With DFT (PBEsol), we obtain for As1 Ga2 P1 (space group Pmn2₁) an average volume per atom of 21.3 Å³ per atom. Calculations on the lutetium nickel carbide LuNi₄C₄ (space group P4₂/n) with DFT (PBE) yield a largest atomic spin magnetic moment of 0.000 μ_B.